{"formula": "V_O near the a-SiO2/a-InGaZnO4 interface, model 2", "case": "1.8 Å into the amorphous SiO2 from interface 1, total charge 0, reaction: Si-Si + a free H atom → Si• + H-Si, or a bridge of H", "xc": "r²SCAN+rVV10", "remark": "one path at one site in one model; may include a change elsewhere in the stack; not checked against measurements", "energy of the initial state relative to the neutral site alone and a free H atom [eV]": -0.05, "energy of the transition state relative to the neutral site alone and a free H atom [eV]": 0.01, "energy of the final state relative to the neutral site alone and a free H atom [eV]": -2.61}